First-principles data

Compound, Space group, Case, Functional, Result
Zr3Pd4Bi4, "I-42m, #121", -, GW (G0W0 from r²SCAN), calculated VBM–CBM gap 0.63 eV
Hf2V3Co, R-3m, +1% uniaxial strain along [11-20], HSE06, density of states within about 0.2 eV of the Fermi energy 0.294 states/eV per atom; strain-induced change in total energy 0.758 meV per atom; uniaxial stress σ (positive in tension) 1.664 GPa
InGa3AsSb3, "R3m, #160", "biaxial ε∥ = -4.5%, (0001) plane", LDA, density of states within about 0.2 eV of the Fermi energy 0.109 states/eV per atom; strain-induced change in total energy 44.90 meV per atom; average in-plane stress (tensile positive) -5.968 GPa
Ti2VSi2, "P4/mbm, #127", -1% [110] uniaxial strain, r²SCAN, lowest zone-center optical phonon frequency (negative if imaginary) 148.9 cm-1